Computed values

With r²SCAN+D3(BJ), we obtain for a neutral Ta vacancy in Zr2TaGe2 (P4/mbm) (40-atom cell) a DOS within ~0.4 eV of E_F of 0.477 states/eV per atom.
With DFT-HSE06, we obtain for a cadmium dopant on an indium site (Cd_In) (site 1 of 5) in Cu11In9 intermetallic (P2/m) (site fraction 1/18) a DOS within ~0.4 eV of E_F of 0.221 states/eV per atom.